NiAs-type MgTe (P63/mmc), Bi substituting for Mg, 1 in 24; DFT (PBEsol); computed widest DOS gap near the Fermi level E$_F$ 1.088 eV; computed energy separation between the highest filled and lowest empty states 0.000 eV [experimental value: undoped MgTe (phase not stated): band gap 3.49 eV]
Sn$_3$Si$_4$ (C2/m, #12), neutral tin interstitial, 42-atom supercell, Si-rich conditions; hybrid DFT (HSE06) (remark: doubtful: it includes the strain energy of another functional's geometry); formation energy E$_f$ 3.09 eV
MgTi$_2$C (R3m, #160); DFT (PBEsol); lowest optical phonon frequency at Γ (imaginary shown as negative) 114.3 1/cm
MnB4O7 (Cmcm), Sn substituting for B (site 1 of 2), 1 in 16; EV93; net spin magnetic moment per cell 19 Bohr magnetons; largest atomic spin magnetic moment 4.536 Bohr magnetons
Pt$_3$Pd (P6$_3$/mmc, #194); EAM (force field); volume per atom 15.1 Å³ per atom
Ti$_4$C$_3$O (Cmmm, #65), neutral oxygen vacancy, 32 atoms per supercell, pure elements as reference; hybrid DFT (HSE06) (remark: doubtful: it includes the strain energy of another functional's geometry); formation energy E$_f$ 4.68 eV
K$_2$HgTe$_2$(110) (C2/m, #12), thickness t = 14.6 Å; PBEsol+D3; computed minimum vertical band gap 1.642 eV
MnFe8 (I4/mmm); PET-OMat-S (machine-learned potential); volume per atom 11.3 Å³ per atom
MgRuCoGe(110) (F$\bar{4}$3m, #216), thickness t = 6.3 Å; DFT (PBEsol); magnetic moment per atom 0.15 μB/atom
Pb$_4$SnSe$_3$TeS (Pm, #6); hybrid DFT (HSE06); computed band gap E$_g$ 0.34 eV
LaPdGaN (P4/nmm, #129), neutral palladium vacancy, 32 atoms per supercell, pure elements as reference; hybrid DFT (HSE06) (remark: doubtful: it includes the strain energy of another functional's geometry); formation energy E$_f$ 2.26 eV
vacancy-ordered double perovskite Rb$_2$ZrCl$_6$ (Fm$\bar{3}$m, #225), neutral zirconium vacancy, 36 atoms per supercell, pure elements as reference; mBEEF (remark: doubtful: it includes the strain energy of another functional's geometry); formation energy E$_f$ 14.69 eV
Hg$_3$S$_2$F$_2$ (I2$_1$3, #199), neutral mercury vacancy, 28 atoms per supercell, pure elements as reference; SevenNet-l3i5 (machine-learned potential) (remark: doubtful: the cell, or its vacuum, may be too small for this result); formation energy E$_f$ 1.22 eV
AgAl3 (Pmmn), (001) surface, 11.1 Å film; DFT (PBEsol); surface energy γ 1.09 J m-2
Mg2CdZn2Se5 (Imm2), Sb substituting for Se (next to 3 Mg and 1 Zn), 10% Sb; DFT (LDA) (remark: doubtful); net spin magnetic moment per cell 0.317 Bohr magnetons; largest atomic spin magnetic moment 0.066 Bohr magnetons
Zr2Ni2Sn (P42/mnm); hybrid DFT (HSE06); N(E) within ~0.4 eV of E$_F$ 0.393 states/eV per atom
Cs$_2$AgCuBr$_3$Cl$_3$ (Fmm2, #42); hybrid DFT (HSE06) (remark: doubtful: it includes the strain energy of another functional's geometry); mixing enthalpy with respect to I4/mmm Cs$_2$AgCuBr$_6$ and I4/mmm Cs$_2$AgCuCl$_6$ -1.197 meV atom⁻¹
La$_4$SbP$_2$Se (P2/m, #10), neutral phosphorus interstitial, 32 atoms per supercell, pure elements as reference; r2SCAN+D4; formation energy E$_f$ 1.57 eV
Ti6TeSe (Pm-3); DFT (PBEsol); bulk modulus B 125 GPa
CuGe$_2$As$_3$(100) (Imm2, #44), thickness t = 7.9 Å; hybrid DFT (HSE06) (remark: doubtful: it includes the strain energy of another functional's geometry); surface energy γ 0.63 J m-2
ZrGe2Si3N8 (Imm2), C substituting for N (next to 1 Ge and 3 Si), 1 in 16; DFT (r2SCAN); a-axis lattice constant 5.748 Å; unit cell dimension b 5.861 Å; unit-cell parameter c 8.202 Å; mean dopant–neighbour distance over the 4 closest atoms 2.020 Å; relative change in volume per atom 0.963 %
YCu$_6$Ge$_2$ (P4/mmm, #123), lead incorporated on the germanium sublattice, site fraction 1/8; DFT (PBEsol); N(E) within ~0.4 eV of E$_F$ 0.328 states/eV per atom
FeCoSn$_4$ (I422, #97); DFT (LDA); N(E) within ~0.2 eV of E$_F$ 0.764 states/eV per atom; spin polarisation near the Fermi level -37.03 %; largest atomic spin magnetic moment 1.678 Bohr magnetons
Sn$_3$Ge$_4$Si$_5$ (Pm, #6), neutral silicon vacancy (site 4 of 5), cell size N$_{atoms}$ = 24; DFT (PBEsol); N(E) within ~0.4 eV of E$_F$ 0.213 states/eV per atom